Calculated properties

Crystal; Case; Method; Remark; Stable charge across the gap of 4H-SiC [e]
O-vacancy defect near the SiO2–4H-SiC(1-100) interface; layer: amorphous SiO2, distance from interface 1: 3.1 Å, bonded atoms: 2 Si; r²SCAN; "one site in one model; shallow levels aren't counted"; 0.00